Computed values

Crystal; System; Theory; Bilayer E_bind per unit area [J m⁻²]
MoSTe; 2D slab, two layers, parallel, S over a hollow; PET-OMAD-S+D3(BJ) (machine-learned potential); 1.050